At the DFT (r2SCAN) level, NaTcF6 (R-3) shows a magnetisation of 0.20 T. At the DFT (r2SCAN) level, AsCoPd5 (P4/mmm) shows a reflectance (450 nm) of 60 %, a reflectance (550 nm) of 61 %, a reflectance (633 nm) of 60 % and a reflectance (650 nm) of 60 %.